Calculated properties

* 4H-CSi (P6₃mc), P-C pair (P(Si)–C(Si)), Si(k) and Si(k) sites, total magnetization 1 μ_B (q = 0) and 0 μ_B (q = -1): r²SCAN (remark: one charge is never the lowest (negative U)) ΔQ in the one-dimensional configuration coordinate diagram (0/-1) 1.23 amu^½ Å, maximum displacement of any atom between the q = 0 and q = -1 geometries 0.30 Å